Computed values

BaSc2F8 (C2/m) by r²SCAN → effective mass mn* for electrons 12° away from the c axis 2.6 m₀, electron effective mass at 12° from the normal to the bc plane 11 m₀
monoclinic CaZnTi2O6 (C2/c) by r²SCAN → effective mass mn* for electrons 12° away from the c axis 1.5 m₀, electron effective mass at 12° from the normal to the bc plane 6.3 m₀
trigonal Cs2SeO3 (P-3m1) by r²SCAN → ab-plane effective electron mass 2.7 m₀, electron effective mass along [001] 3.2 m₀
NaAgZnCl4 (Imma) by r²SCAN → electron m* (∥ b) 0.32 m₀, electron effective mass along [001] 0.37 m₀, effective electron mass in the a direction 0.41 m₀
monoclinic NaCrVO5 (C2/c) by r2SCAN+U → electron effective mass along [001] 0.11 m₀, effective electron mass along a* 7.6 m₀, electron m* (∥ b) 13 m₀
SrCaCr2O8 (I-4m2) by r²SCAN → ab-plane effective electron mass 1.6 m₀, electron effective mass along [001] 1.5 m₀
monoclinic Rb3K4AgCl8 (C2/m) by r2SCAN+rVV10 → effective mass mn* for electrons 7° away from the c axis 0.49 m₀, electron m* (∥ b) 0.50 m₀, electron effective mass at 7° from the normal to the bc plane 0.56 m₀
monoclinic CaMoO3 (C2/c) by r2SCAN+U → electron m* (∥ b) 5.1 m₀, effective mass mn* for electrons 14° away from [101] 5.8 m₀, effective mass mn* for electrons 15° away from [10−1] 8.5 m₀